Within transition-state theory on r²SCAN+rVV10, the reaction [C5H4N]H* + MoO2Cl2 → [C5H4N]MoO2Cl* + HCl at a full inhibitor layer of pyridine (bound by pyridine → C5H4N* + H*; 2.0 per nm²) on amorphous MoO<sub>3</sub> with 4.1 OH/nm² (model of the native oxide on Mo) (lateral cell area 1.46 nm², under 10 Pa of gas) (remark: not checked against measurements; a structure isn't fully relaxed; from a constrained structure, not a true saddle; its electronic state is in doubt; one patch of a glass that a learned potential made; with estimated vibrations) is found to have a log10 of the prefactor of the reaction from the adsorbed state in s⁻¹ (400 °C) of 13.2 and a log10 of the rate constant of the reaction from the adsorbed state in s⁻¹ (400 °C) of 3.0.